With PBEsol + Boltzmann transport with a constant mean free path, we obtain for W2NiP3 [C2/m] (structure optimized with r2SCAN, axes chosen so that a > c > b) (remark: the same calculation in r2SCAN missed its lab check) a Hall carrier density at 295 K from the absolute value of the average Hall coefficient of 7.46 ×10²² cm⁻³ and a Hall mobility at 295 K normalized to a 1 nm mean free path of 0.390 cm²/Vs.
Calculations on BaAuSn3 [I4mm] (r2SCAN structure) with HSE06 + Boltzmann transport with a constant mean free path (remark: the same calculation in r2SCAN missed its lab check; so anisotropic that a polycrystal's value can lie far from the mean) yield a Hall carrier density at 295 K from the absolute value of the average Hall coefficient of 0.482 ×10²² cm⁻³ and a Hall mobility at 295 K normalized to a 1 nm mean free path of 4.99 cm²/Vs.
Calculations on Lu5NiPb3 [P6_3/mcm] (r2SCAN-relaxed structure) with LAK + Boltzmann transport with a constant mean free path (remark: the same calculation in r2SCAN missed its lab check) yield a Hall carrier density at 295 K from the absolute value of the average Hall coefficient of 1.05 ×10²² cm⁻³ and a Hall mobility at 295 K normalized to a 1 nm mean free path of 2.56 cm²/Vs.
With HSE06 + Boltzmann transport with a constant mean free path, we obtain for BaTaSe3 [P6_3/mmc] (r2SCAN-relaxed structure) (remark: the same calculation in r2SCAN missed its lab check; without dispersion, so weakly bound layers or chains may lie too far apart; so anisotropic that a polycrystal's value can lie far from the mean) a Hall carrier density at 295 K from the absolute value of the average Hall coefficient of 0.151 ×10²² cm⁻³ and a Hall mobility at 295 K normalized to a 1 nm mean free path of 7.29 cm²/Vs.